Bi<sub>2</sub>AlCrO<sub>6</sub> (bismuth aluminum chromium oxide) (R3, no. 146); r²SCAN+U; elastic stiffness constant C<sub>11</sub>: 284 GPa; elastic stiffness constant C<sub>12</sub>: 128 GPa; elastic stiffness constant C<sub>13</sub>: 61.1 GPa; elastic stiffness constant C<sub>33</sub>: 203 GPa; elastic stiffness constant C<sub>44</sub>: 70.8 GPa; elastic stiffness constant C<sub>14</sub>: 18.2 GPa
Pd<sub>4</sub>AgP (palladium silver phosphide) (C2/c, no. 15); r2SCAN; avg. Im ε<sub>inter</sub> for λ from 800 to 2500 nm: 34
intermetallic FeRh<sub>6</sub>Ga (C2/m, no. 12); r2SCAN; plasma frequency ω<sub>p</sub>: 2.42 eV; square root of the mean-square Fermi velocity: 2.07 ×10⁵ m/s; ρ<sub>0</sub> × λ: 19.9 ×10⁻¹⁶ Ω m²; lowest plasma frequency ω<sub>p</sub>: 2.20 eV; largest principal value of ω<sub>p</sub>: 2.59 eV; ρ<sub>0λ</sub> along the best axis: 17.4 ×10⁻¹⁶ Ω m²
MgMn<sub>2</sub>S<sub>4</sub> (magnesium manganese sulfide) (I4<sub>1</sub>/amd, no. 141); r2SCAN; E<sub>form</sub>: -1.07 eV per atom
InPaV<sub>2</sub>O<sub>8</sub> (indium protactinium vanadium oxide) (I-4, no. 82); r2SCAN; 5f-projected electron count per Pa site in the occupied bands: 1.4; band center ε_5f − E<sub>VBM</sub> of occupied Pa states: -4.50 eV; 3d-projected electron count per V site in the occupied bands: 3.0; band center ε_3d − E<sub>VBM</sub> of occupied V states: -4.45 eV; 2p-projected electron count per O site in the occupied bands: 4.8; band center ε_2p − E<sub>VBM</sub> of occupied O states: -4.83 eV
Ti6Ga5Al (C2/m); r2SCAN; 3p-projected electron count per Al site in the occupied bands: 2.3; occupied Al 3p band center relative to the Fermi level: -3.23 eV
TaRuB (tantalum ruthenium boride) (Pbam, no. 55); r2SCAN; modulus of elasticity in shear: 134 GPa; modulus of elasticity in tension: 352 GPa; Poisson coefficient: 0.31; ρ<sub>calc</sub>: 13.4 g/cm³; bulk modulus: 306 GPa; A^U: 2.6
CaGeP<sub>2</sub>O<sub>8</sub> (C2/m, no. 12); r2SCAN; Ge quadrupolar coupling constant C<sub>Q</sub> (absolute value): 23.9 MHz; highest Ge NQR frequency: 3.96 MHz; EFG tensor eigenvalue V<sub>zz</sub> for P: -3.31 ×10²¹ V/m²; quadrupole asymmetry parameter for phosphorus: 0.04
MgNi2Ge2 (I4/mmm); r2SCAN; 3d-projected electron count per Ni site in the occupied bands: 8.9; occupied Ni 3d band center relative to the Fermi level: -2.30 eV; 4s-projected electron count per Ge site in the occupied bands: 1.5; occupied Ge 4s band center relative to the Fermi level: -9.51 eV; 4p-projected electron count per Ge site in the occupied bands: 3.4; occupied Ge 4p band center relative to the Fermi level: -3.95 eV
Cs<sub>2</sub>MgPuBr<sub>6</sub> (cesium magnesium plutonium bromide) (Fm-3m, no. 225); HSE06; calculated smallest direct gap: 1.35 eV
Y4Bi2AsP (P2/m); r²SCAN+rVV10 (remark: metallic, and in good metals electrons carry most of the heat); B/G: 1.60; speed of sound (longitudinal): 4.45 km/s; transverse acoustic velocity: 2.60 km/s; average acoustic velocity: 2.88 km/s; θ<sub>D</sub>: 286 K; minimum lattice contribution to the thermal conductivity: 0.60 W/m-K
C14 Co<sub>2</sub>Nb; r2SCAN; density of states at the Fermi energy: 1.17 per eV per atom